DFT results

crystal  case  theory  remark  result
amorphous Ga-Zn-O with Ga:Zn = 2:1  O atom (bonded to 3 Ga; 3.58 Å from the defect) at interstitial H (charge -1; as a hydroxyl; nearest metals Ga at 2.5 Å, Zn at 2.5 Å, Zn at 2.5 Å, Zn at 2.6 Å and Ga at 2.7 Å)  LAK on r2SCAN geometries  such values missed their lab check; a learned potential made the glass; metals trap two of the electrons; includes a lasting rearrangement of the glass  ¹⁷O quadrupole coupling constant (C_Q) 5.67 MHz
amorphous In-Ga-O with In:Ga = 3:1  O atom (bonded to 1 In and 2 Ga at 1.84 to 2.12 Å), defect-free quenched configuration #8  r2SCAN with semicore states  such values missed their lab check; a learned potential made the glass  ¹⁷O quadrupole coupling constant (C_Q) -5.61 MHz
amorphous Ga-Zn-O with Ga:Zn = 1:2  O atom (bonded to 1 Ga and 3 Zn; 3.19 Å from the defect) at interstitial H (charge -1; as H on metal; nearest metals Zn at 1.6 Å, Zn at 1.7 Å, Zn at 2.9 Å, Zn at 3.1 Å and Ga at 3.2 Å)  LAK on r2SCAN geometries  such values missed their lab check; a learned potential made the glass; usually not the lowest form at this charge; the sign means little, as η is near 1  ¹⁷O quadrupole coupling constant (C_Q) -2.26 MHz
amorphous 2:1:2 indium-gallium-zinc oxide  O atom (bonded to 2 In and 1 Ga; 3.25 Å from the defect) at interstitial H (charge -1; as a hydroxyl; nearest metals In at 2.6 Å, In at 2.7 Å, Ga at 2.7 Å, In at 2.8 Å and In at 3.0 Å)  r2SCAN  such values missed their lab check; a learned potential made the glass; it may ionize in a larger cell; metals trap two of the electrons, and in HSE06 such forms are almost never as stable as charge +1; includes a lasting rearrangement of the glass  ¹⁷O quadrupole coupling constant (C_Q) -4.43 MHz; ηQ 0.87
amorphous 3:2:1 indium-gallium-zinc oxide  O atom (bonded to 2 In and 2 Ga; 2.96 Å from the defect) at an O vacancy holding one H (charge +1; as H on metal; the missing O was bonded to 1 In, 1 Ga and 1 Zn; nearest metals Ga at 1.7 Å, In at 2.0 Å, Zn at 3.2 Å, Ga at 3.2 Å and In at 3.7 Å)  HSE06 on r2SCAN geometries  such values missed their lab check; a learned potential made the glass; includes a lasting rearrangement of the glass  ¹⁷O quadrupole coupling constant (C_Q) -3.17 MHz
amorphous 1:4:1 indium-gallium-zinc oxide  O atom (bonded to 1 In and 2 Ga; 3.54 Å from the defect) at interstitial H (charge -1; as H on metal; nearest metals Ga at 1.6 Å, Ga at 2.1 Å, In at 3.1 Å, Ga at 3.3 Å and Ga at 3.4 Å)  HSE06 on r2SCAN geometries  such values missed their lab check; a learned potential made the glass; usually not the lowest form at this charge; includes a lasting rearrangement of the glass  ¹⁷O quadrupole coupling constant (C_Q) 4.00 MHz
amorphous InGaZnO4 quenched at 3 K/ps  O atom (bonded to 2 In and 2 Ga; 2.77 Å from the defect) at interstitial H (charge -1; as a hydroxyl; nearest metals Zn at 2.5 Å, In at 2.6 Å, In at 2.7 Å, In at 2.7 Å and In at 2.7 Å)  HSE06 on r2SCAN geometries  such values missed their lab check; a learned potential made the glass; metals trap two of the electrons, and in HSE06 such forms are almost never as stable as charge +1; includes a lasting rearrangement of the glass  ¹⁷O quadrupole coupling constant (C_Q) -1.67 MHz
amorphous In-Ga-O with In:Ga = 1:1  O atom (bonded to 1 In and 2 Ga; 2.68 Å from the defect) at an O vacancy holding one H (charge -1; as H on metal; the missing O was bonded to 3 In and 1 Ga; nearest metals Ga at 1.9 Å, In at 2.4 Å, In at 2.6 Å, In at 2.7 Å and In at 3.1 Å)  LAK on r2SCAN geometries  such values missed their lab check; a learned potential made the glass; it may ionize in a larger cell; metals trap two of the electrons, and in HSE06 such forms are almost never as stable as charge +1; includes a lasting rearrangement of the glass  ¹⁷O quadrupole coupling constant (C_Q) 5.60 MHz